Simulation summary

r²SCAN+rVV10 predicts that a (11-20) slab of thorium monotelluride (ThTe) (P-6m2) has a surface energy of 1.12 J/m2.
r²SCAN gives a (112) slab of Li3Te2 (P4/nmm) a surface energy of 0.19 J/m2.
r²SCAN predicts that the (221) surface of CsCl-type RhIn (Pm-3m) has a surface energy of 1.45 J/m2.
r²SCAN+rVV10 gives a (001) slab of KNaRu3As3 (P4mm) a surface energy of 0.23 J/m2.
GGA-PBE predicts that the (100) surface of Sc3Zr (I4/mmm) has a surface energy of 1.21 J/m2.
GGA-PBE predicts that a (101) slab of LaIrP (I4_1md) has a surface energy of 1.13 J/m2.
GGA-PBE gives a (100) slab of Ca5Au4 (P2_1/c) a surface energy of 0.54 J/m2.
r²SCAN+rVV10 gives a (101) slab of ZrHg (P4/mmm) a surface energy of 1.60 J/m2.